Calculated properties

Within r2SCAN+rVV10, rhombohedral Ga$_4$Te$_5$ in #155 is found to have a volume of 30.1 Å³ per atom.